At the GW (G0W0@LDA) level, antifluorite Li2Te (Fm-3m) shows a theoretical E_gap of 3.61 eV. At the GGA-PBEsol level, AgCuIn3 intermetallic (P3m1, no. 156) shows a theoretical density of 8.302 g/cm^3, a mean nearest-neighbor separation of 2.774 Å, a cell length a of 4.558 Å, a c of 5.736 Å and an In-site bond distance averaged over the first neighbor shell of 3.020 Å. At the r²SCAN level, AgGa intermetallic (P-6m2, no. 187) shows a bulk resistivity at room temperature of 12.3 μΩ·cm. At the GGA-PBEsol level, TiMo2 (I4/mmm) (on the lattice of WMo2) shows a lowest zone-center optical phonon frequency (negative if imaginary) of 221.0 cm-1, a ρ_ab (phonon-limited, 300 K) of 7.266 μΩ·cm, a phonon-limited resistivity along the c axis at 300 K of 15.97 μΩ·cm, a total EPC strength λ of 0.330 and an electronic MFP λ_e (T = 300 K) of 9.137 nm. At the GGA-PBEsol level, In4P3As (I-42m) shows a volume of 26.1 A^3/atom. According to GGA-PBEsol, SiTiC (Cmmm) has a theoretical density of 4.223 g/cm^3, a mean nearest-neighbor separation of 1.964 Å, a cell length a of 6.490 Å, a length of lattice vector b of 7.092 Å, a c of 3.006 Å and a mean Si-site bond distance (CN = 3) of 1.979 Å. At the r²SCAN level, hafnium vanadium germanide (HfVGe2) (P4/mmm, no. 123) (remark: not the ground state) shows a net spin moment of 0.31 Bohr magnetons per atom. At the PET-OMat-S (machine-learned potential) level, In3Sn intermetallic (I4/mmm, no. 139) shows a compression modulus of 38 GPa.